{"compound": "CsNaAg2Se2", "space_group": "No. 164", "method": "DFT-HSE06", "calculated band-gap energy [eV]": 1.15}
{"compound": "barium gallate (BaGa2O4)", "space_group": "No. 173", "method": "DFT-r2SCAN", "B0 [GPa]": 80}